DFT results

PBEsol gives Zr2Ta6Rh (Immm) an average DOS within approximately ±0.4 eV of the Fermi level of 1.068 states/eV per atom and a formation energy referenced to the I4/mmm phases of Zr$_{8}$Rh and Ta$_{8}$Rh of 96.67 meV atom⁻¹.